According to r²SCAN+rVV10, SrCa₄O₅ [C2/m, No. 12] has a density of 3.80 g/cm³, an energy above competing phases of 20 meV/atom and a cohesive energy of 5.72 eV/atom.
According to r2SCAN meta-GGA, Hf3Zr5N2 [Ibam] has a density of 9.02 g/cm³, an energy above competing phases of 110 meV/atom, a cohesive energy of 6.44 eV/atom and a states at Fermi level of 0.83 per eV per atom.
At the r2SCAN meta-GGA level, SrGaTaO₅ [C2/c, No. 15] shows a density of 6.36 g/cm³, an energy above competing phases of -5 meV/atom and a cohesive energy of 6.30 eV/atom.
According to r2SCAN meta-GGA, GdTaO₄ [I4₁/a, No. 88] has a density of 8.72 g/cm³, an energy above competing phases of 16 meV/atom and a cohesive energy of 7.39 eV/atom.
At the r²SCAN+rVV10 level, SrAlSiN3 [Cc] shows a density of 4.21 g/cm³, an energy above competing phases of 1 meV/atom and a cohesive energy of 5.68 eV/atom. Experimentally, SrAlSiN3 (orthorhombic, Cmc21) has a density of 4.145 g/cm³ (calculated from X-ray cell).
According to r²SCAN+rVV10, Pb15FeS48 [Cm] has a density of 4.74 g/cm³, an energy above competing phases of 99 meV/atom and a cohesive energy of 3.35 eV/atom.
At the r2SCAN meta-GGA level, Bi₇MoSi₈O₂₈ [P1, No. 1] shows a density of 6.35 g/cm³, an energy above competing phases of 69 meV/atom and a cohesive energy of 5.41 eV/atom.
According to r²SCAN+rVV10, Ti₃GeO₈ [Cmmm, No. 65] has a density of 4.73 g/cm³, an energy above competing phases of 29 meV/atom and a cohesive energy of 6.45 eV/atom.